Simulation summary

TM predicts that the (10-10) surface of Co2AuCuSn4 [P-3m1] (10.5 Å film) has an electron work function of 4.33 eV.
r2SCAN gives Pt₃Au₂ [P3̄m1, #164] a density of states N(E) averaged over approximately EF ± 0.4 eV of 0.879 states/eV per atom.
LDA gives TiBrCl [Cm, #8] a theoretical energy gap of 0.67 eV.
HISS predicts that the (010) Y₄AlCl₅ surface [C2/m, #12] (3.7 Å slab) has an ionization potential of 3.18 eV.
HSE06 gives Sr at the Cs position (Sr_Cs) in ordered Cs₀.₅Rb₀.₅TlI₂ [P2/m, #10] (1 out of 4) (remark: doubtful: a hybrid seldom loses a moment, so this one has probably kept a false state from its start) a theoretical maximum bandgap in the neighbourhood of the Fermi energy of 3.521 eV, a theoretical energy gap between occupied and unoccupied states of 0.000 eV, a total spin magnetic moment of the cell of 0.000 μ_B and a maximum spin magnetic moment on a single atom of 0.000 μ_B.
r2SCAN gives a neutral C monovacancy (V_C) (next to 3 Mo and 1 W) in W₂MoSiC₄ [P3m1, #156] (cell size N_atoms = 32) a density of states N(E) averaged over approximately EF ± 0.4 eV of 0.475 states/eV per atom.
PET-OMat-S (machine-learned potential) gives Sr at the Y position (Sr_Y) in beta-Y₂Si₂O₇ (1 out of 6) a substitution energy E_sub of 3.40 eV.
PBEsol predicts that a film with its surfaces parallel to the (112̄0) planes of Rh₂CoAl (approx. thickness 8 Å, Ga instead of the outermost Al) has an electron work function of 4.57 eV.